First-principles data

Within r²SCAN, Lu2Si4CN6 in P21/c is found to have a magnetic moment of 0.00 μB per atom.